Computed values

Formula	Symmetry	System	Method	Change in cell volume induced by one extra aluminum atom [Å3]	Change in total magnetization of the cell upon insertion of one Al atom [Bohr magnetons]
ordered In0.75Al0.25N	Cm	Al self-interstitial	r²SCAN	15.0	0.00
MgB7 (magnesium heptaboride)	Imma	Al interstitial	r²SCAN	13.3	0.00